Calculated properties

- Mo(CO)5* on a-HfO2 (6.7 OH/nm², formed via Mo(CO)6 → Mo(CO)5* + CO), reaction Mo(CO)5* + H2 → Mo(CO)4(H2)* + CO, 1.19 nm² cell, gas at 10 Pa: transition-state theory on rev-vdW-DF2//r2SCAN+rVV10 (remark: not checked against measurements; one patch of a glass that a learned potential made; the ligand could probably leave far faster unaided) log10 of the site-normalised net rate (s⁻¹) at 150 °C, parallel reactions not considered -7.6, log10 of the site-normalised net rate (s⁻¹) at 250 °C, parallel reactions not considered -4.9, log10 of the site-normalised net rate (s⁻¹) at 350 °C, parallel reactions not considered -3.1, log10 of the site-normalised net rate (s⁻¹) at 450 °C, parallel reactions not considered -1.8